Calculated properties

At the HSE06 on r2SCAN geometries level, an O vacancy (charge +1; the missing O was bonded to 3 In and 1 Ga; nearest metals In at 1.5 Å, In at 2.1 Å, In at 2.4 Å, Ga at 2.8 Å and In at 3.6 Å) in amorphous phase of InGaZnO4 (270 K/ps quench) (remark: not checked against measurements; a learned potential made the glass; this form is never the stable one in HSE06) shows a standard deviation of the whole ESR pattern from In, Ga and H hyperfine splittings of 247.7 mT, a standard deviation of the whole ESR pattern from In, Ga and H hyperfine splittings (without the nucleus that adds most) of 122.2 mT and a participation ratio of the spin (as a share of a cell of about 170 atoms) of 0.042.
According to r2SCAN+rVV10, one Ne atom on free-standing monolayer h-BN with a four-atom hole (one N and its three neighbours) whose 6 rim atoms each carry one H (at the transition state for passing through) has a harmonic wavenumber of the guest with the sheet held still (highest mode) of 280 cm-1 and a harmonic wavenumber of the guest with the sheet held still (2nd highest mode) of 215 cm-1.
At the PBEsol ΔSCF on HSE06 geometries level, an O atom (bonded to 1 Si at 1.66 Å and 2 Ga at 1.97 to 2.29 Å; 1.1 Å into the β-Ga2O3 from the interface) in a stack of amorphous SiO2 on β-Ga2O3(-201) (remark: atoms' shifts narrowly missed their lab check; one small model of the interface) shows a core-level O 1s binding-energy shift (relative to the mean line inside the β-Ga2O3) of 0.06 eV, an initial-state part of the O 1s shift (relative to the mean line inside the β-Ga2O3) of -0.27 eV and a final-state (screening) part of the O 1s shift (relative to the mean line inside the β-Ga2O3) of 0.33 eV.
At the HSE06 + Boltzmann transport with a constant mean free path level, La2Rh7 (space group R-3m) (r2SCAN structure) (remark: not checked against measurements) shows a transverse orbital magnetoresistance Δρ/ρ (averaged over three axes, with field times mean free path at 100 T nm) of 6.0 %, a transverse orbital magnetoresistance Δρ/ρ (averaged over three axes, with field times mean free path at 1000 T nm) of 87 %, a longitudinal orbital magnetoresistance Δρ/ρ (averaged over three axes, with field times mean free path at 100 T nm) of 2.7 % and a longitudinal orbital magnetoresistance Δρ/ρ (averaged over three axes, with field times mean free path at 1000 T nm) of 31 %.
According to HSE06-D3(BJ)//r2SCAN+rVV10, the reaction O-H* + MoCl5 → O-MoCl4* + HCl at a full inhibitor layer of acetic acid (bound by AcOH + OH* → C2H3O2* + H2O; 5.4 per nm²) on non-crystalline Al2O3 with 7.2 surface OH groups per square nanometer (supercell area of 1.11 nm²) (remark: not checked against measurements; a higher saddle may lie on the way; a surface atom is drawn up, over an unknown barrier; an unconfirmed saddle; one patch of a glass that a learned potential made; other bonds change too; the reference layer relaxed to a lower form; the slab has a lower form) has a transition-state energy (relative to the separated reactants) of 1.59 eV, an activation barrier (from the adsorbed state) of 2.81 eV and a shift of the transition-state energy by the inhibitor (inhibited less uninhibited surface, each at its best site) of 3.04 eV.
According to r2SCAN+rVV10, HNMe2 adsorbed on fluorinated anatase TiO2(101), with 5.2 terminal F and 5.2 bridging F per nm² (molecular adsorption, coverage 0.86 nm⁻²) (remark: not checked against measurements) has an adsorption energy (negative if bound) of -0.90 eV.
At the RPBE on r2SCAN geometries level, Ta at the Si position (TaSi) in orthorhombic Si2Ti (space group Fddd, No. 70) (rich limits from the elemental reference phases or the onset of spontaneous vacancy formation, neglecting secondary compound phases) (remark: not checked against measurements) shows a solution energy (Ti-rich, Ta from bulk Ta) of 0.71 eV and a solution energy (Si-rich, Ta from bulk Ta) of 1.48 eV.
At the r2SCAN+rVV10 level, interstitial Ru in alpha-GeTe (space group R3m) (remark: the spin is unsure; a lower state may be missing) shows a unpaired electrons (charge +1) of 1, a unpaired electrons (charge -1) of 1, a unpaired electrons (charge -2) of 0.0, a local moment on the Ru atom (charge +1, in its PAW sphere) of 0.45 μB and a local moment on the Ru atom (charge -1, in its PAW sphere) of 0.41 μB.
According to RPBE on rescaled rev-vdW-DF2 geometries, atomic H on the ferromagnetic Ni(111) surface (hydrogen coverage of 2.1 nm⁻², most stable position) (remark: the same calculation in rev-vdW-DF2 missed its lab check on pure metals) has an adsorption energy (H taken from gaseous ½ H2, negative if exothermic) of -0.38 eV.
At the HISS level, V_O near an interface of ZrO2/SiO2/Si(001) (in SiO2 (amorphous), 0.1 Å away from its boundary with the upper (001) side of the Si slab, interface no. 1, site with 2-fold silicon coordination) (remark: one site in one model; shallow levels aren't counted) shows a stable charge across the gap of Si of 0.00 e.
According to r2SCAN-D4//PBE0-D3(BJ), the gas-phase reaction Si(OtBu)4 → Si(OtBu)3 + OtBu (remark: not checked against measurements) has a bond dissociation enthalpy at 298 K of 495.6 kJ/mol.
At the GGA-PBEsol level, wurtzite Zn0.67Mg0.33O with Sr on 8.33% of the cation sites (stress-free, one quasi-random Zn28Mg16Sr4O48 cell, uniform polarization reversal through the layered hexagonal structure) (remark: the same calculation in r2SCAN+rVV10 missed its lab check; real films switch at far lower fields) shows an intrinsic coercive field from the path's steepest slope (forward) of 12.3 MV/cm and an intrinsic coercive field from the path's steepest slope (backward) of 13.3 MV/cm.
At the DD-r2SCAN level, Ti at the In position (TiIn) in c-In2O3 (most favourable atomic arrangement for each defect charge) (remark: not checked against measurements) shows a lowest principal value of the elastic dipole (positive if it expands the crystal) (charge +1, Fermi level at the valence band top) of -9.0 eV, a middle principal value of the elastic dipole (positive if it expands the crystal) (charge +1, Fermi level at the valence band top) of -8.4 eV and a highest principal value of the elastic dipole (positive if it expands the crystal) (charge +1, Fermi level at the valence band top) of -8.3 eV.
According to PBE0-D3(BJ)/SMD//B3LYP-D4, the aqueous cleavage of the B-N bond of B(OH)2-NHB(NH2)2 (a cluster model of boron nitride) by water (helped by H3PO4) (3 additional explicit H₂O, etchant at 1 mol L⁻¹, associative reaction path) (remark: this method missed its lab check) has a Gibbs energy barrier at 25 °C (largest rise from the reactants or any minimum reached first) of 49.3 kJ/mol and a log10 of the Eyring rate per bond in s⁻¹ (25 °C, 1 mol/L of etchant) of 4.2.
According to rev-vdW-DF2//r2SCAN+rVV10, atomic N adsorbed on fluorinated bixbyite Y2O3(111), with 3.1 bridging F per nm² (0.52 adsorbates per nm²) (remark: not checked against measurements; a bond of the surface opens) has an adsorption energy (negative if bound) of -2.18 eV and an adsorption energy (against half a free N2 molecule) of 2.98 eV.
At the ωB97M-V//ωB97X-D3(BJ) (ωB97X-V for some structures) level, the encounter complex in the gas-phase addition reaction of WOF4 with BH3 yielding WH(BH2O)F4 (spin singlet) (remark: not checked against measurements) shows an enthalpy at 298 K relative to the separated reactants of -43.0 kJ/mol.
According to r2SCAN-D4//ωB97X-D3(BJ), gaseous GeOCl2 (name: dichlorooxogermanium) (remark: not checked against measurements) has an adiabatic ionization energy of 10.30 eV, a vertical electron affinity of 1.09 eV, an adiabatic electron affinity of 2.66 eV and an anion vertical detachment energy of 3.73 eV.
According to PBE0-D3(BJ)/SMD//B3LYP-D4 with no outer waters and a literature proton hydration energy, the acid dissociation equilibrium CH4S ⇌ H⁺ + CH3S⁻ in aqueous solution (ligand, in any protonation state: methanethiolate) (remark: the same calculation in ωB97M-V/SMD missed its lab check; the method's mean absolute error on like measurements is 3.8 log units) has a pKa at 25 °C of 21.8.
At the DD-PBE0 on HSE06 geometries level, a defect pair of the F interstitial and the F interstitial (F_i–F_i) in α-quartz O2Si (space group P3221, No. 154) (charge -1, spin 1/2, about C1 symmetry, nucleus: Si with 4 O at 1.60 to 1.66 Å, 1.66 Å from the atom with the most spin) (remark: this charge is never the stable one; HSE06, which gave the structure, may spread the hole too far) shows a net spin on the atom (in its Voronoi cell) of -0.001 electrons.
At the r²SCAN level, an In atom (bonded to 4 O and 1 H; to 5 O without the defect; 1.77 Å from the defect) at an O vacancy holding two H (charge 0; as two H on metals; the missing O was bonded to 2 In and 2 Zn; nearest metals Zn at 1.8 Å, In at 2.2 Å, In at 2.4 Å, Zn at 3.0 Å and Ga at 3.4 Å) in amorphous In-Ga-Zn oxide (In:Ga:Zn = 1:1:2) (remark: not checked against measurements; a learned potential made the glass; with the core hole its sign may differ) shows an initial-state In 1s binding-energy shift (relative to its element's mean in the defect-free film) of 0.43 eV and an initial-state In 1s binding-energy shift (relative to the same atom without the defect) of 0.10 eV.
At the B3LYP-D4/C-PCM with 12 explicit outer waters level, aqueous [Zn(C4H4O4)(H2O)5] (octahedral, singlet, ligand bound by 1 carboxyl O; ligand, in any protonation state: succinate) shows a mean bond length from Zn to the ligand's carboxyl O of 2.130 Å, a mean bond length from Zn to water of 2.140 Å, a number of hydrogen bonds donated to the outer waters of 7 and a number of hydrogen bonds accepted from the outer waters of 7.
According to rev-vdW-DF2//r2SCAN+rVV10, the reaction MoO2Cl2 → MoO2Cl* + Cl* at a full inhibitor layer of ethanol (bound by EtOH → C2H5O* + ½ H2; 5.9 per nm²) on bare Mo(110) surface (supercell area of 1.54 nm²) (remark: not checked against measurements; the inhibitors move aside, over an unknown barrier; the top may be a constrained point on the way into the layer) has a transition-state energy (relative to the separated reactants) of -0.56 eV.
According to HSE06 on r2SCAN geometries, an O atom (bonded to 2 In and 1 Ga at 1.87 to 2.36 Å) in amorphous oxide with a metal composition of In:Ga:Zn = 3:1:2 (sample 3, generated by quenching, no defect introduced) (remark: such values missed their lab check; a learned potential made the glass; the sign means little, as η is near 1) has a quadrupole coupling C_Q of ¹⁷O of 2.08 MHz.
At the rev-vdW-DF2 level, atomic F on the mixed Al/Ir-terminated IrAl(110) surface (remark: this method missed its lab check) shows an adsorption energy (negative if bound) of -4.53 eV and a formation energy (against HF(g) and H2(g)) of -0.63 eV.
At the harmonic transition-state theory on rev-vdW-DF2 level, cyclo[CH2CH2CH2CH2CH2]* → cyclo[CH2CH2CH2CH2CH]* + H* on N/Ti-terminated TiN(100) (remark: this method missed its lab check on barriers) shows a log10 of the forward rate constant in s⁻¹ (200 °C) of -2.2, a log10 of the forward rate constant in s⁻¹ (300 °C) of 0.2, a log10 of the forward rate constant in s⁻¹ (400 °C) of 1.8, a log10 of the backward rate constant in s⁻¹ (300 °C, per site at unit coverages) of 8.8 and a log10 of the reaction probability per collision from the gas (300 °C) of -12.0.
At the scalar-relativistic LDA level, a pair of neutral Al and Cl atoms in vacuum (lowest-energy state found, with respect to the isolated atoms) (remark: not checked against measurements) shows an interaction energy (0.4 Å apart) of 1073.1 eV, an interaction energy (0.45 Å apart) of 792.1 eV, an interaction energy (0.5 Å apart) of 583.1 eV, an interaction energy (0.6 Å apart) of 332.9 eV, an interaction energy (0.7 Å apart) of 203.6 eV and an interaction energy (0.8 Å apart) of 131.9 eV.
According to ωB97M-V//ωB97X-D3(BJ), the gas-phase ligand exchange MoO2I2 + Zn(C2H5)2 → MoO2(C2H5)I + Zn(C2H5)I has a Eckart tunneling factor at the highest transition state (100 °C) of 1, a Eckart tunneling factor at the highest transition state (200 °C) of 1, a Eckart tunneling factor at the highest transition state (300 °C) of 1 and a Eckart tunneling factor at the highest transition state (400 °C) of 1.
At the r²SCAN level, an H atom (neighbours Ga at 1.56 Å (which has 3 O), Zn at 1.98 Å (4 O), Zn at 2.03 Å (4 O); nearest O at 2.36 and 2.45 Å) at an O vacancy holding one H (charge 0; as H on metal; the missing O was bonded to 2 Ga and 2 Zn; nearest metals Zn at 1.8 Å, Ga at 1.9 Å, Zn at 2.2 Å, Ga at 2.3 Å and Ga at 3.2 Å) in amorphous gallium zinc oxide with an atomic Ga:Zn ratio of 5:1 (remark: not checked against measurements; a learned potential made the glass; this form is never the stable one in HSE06) shows an isotropic ¹H hyperfine coupling of 12 MHz, a principal ¹H hyperfine value (smallest in size) of 10.7 MHz, a principal ¹H hyperfine value (middle in size) of 11.3 MHz and a principal ¹H hyperfine value (largest in size) of 13.9 MHz.
At the RPBE-D3//r2SCAN+rVV10 level, WF6 adsorbed on Ge(100)-(2×1) with one OH and one H per dimer, all OH on the same side of the row (molecular adsorption, coverage 0.78 nm⁻²) (remark: not checked against measurements) shows an adsorption energy (negative if bound) of -0.42 eV.
At the DFT-LDA level, Zn-substituted wurtzite GaN, 6.25% on cation sites, with 2.08% of N sites vacant to compensate (fully relaxed, one Ga45Zn3N47 SQS, uniform switching through the layered hexagonal (P6_3/mmc) structure) shows a spontaneous polarization (half the charge switched along c) of 133.2 μC/cm².
At the LAK ΔSCF on r2SCAN geometries level, an O atom (neighbours Zn at 1.95 Å (which has 4 O), In at 2.13 Å (4 O), In at 2.17 Å (5 O), In at 2.29 Å (5 O); 2.46 Å from the defect) at an O vacancy holding one H (charge +1; as H on metal; the missing O was bonded to 3 In; nearest metals In at 1.8 Å, In at 2.2 Å, In at 2.3 Å, In at 3.2 Å and In at 3.6 Å) in amorphous oxide with a metal composition of In:Ga:Zn = 10:1:1 (remark: not checked against measurements; a learned potential made the glass; without the cell's charged background, about 0.2 eV higher per unit of positive charge) shows a core-level O 1s binding-energy shift (relative to its element's mean in the defect-free film) of 0.51 eV.
At the ωB97M-V//ωB97X-D3(BJ) level, the gas-phase dissociation MnH(CO)4⁺ → MnH(CO)3 + CO⁺ (remark: not checked against measurements; the double hybrid and the other functionals disagree; far from the other functionals; a ground state's spin is unsure) shows a dissociation energy at 0 K of 7.88 eV.